First-principles data

r²SCAN run on PbSi₁₅Ti₄₈ in P6̄m2, hexagonal finished: theoretical E_gap = 0.00 eV
r2SCAN, against HSE06's band edges run on Al₄As₃GaP₂ in P2₁, monoclinic, Ge(As) finished: acceptor level above the VBM = 0.47 eV, depth ΔE of the deepest defect level from the closer of Ec and Ev = 0.47 eV, acceptor-related emission peak energy = 1.77 eV, classical capture barrier = 5.99 eV
r²SCAN run on In₈Sc₇SrTe₁₆ in C2/m, monoclinic finished: magnetic moment per atom = 0.00 μB per atom
r2SCAN+rVV10 run on Br₂Cl₂Cs₂Mg in I4/mmm, tetragonal finished: bulk modulus B0 = 21 GPa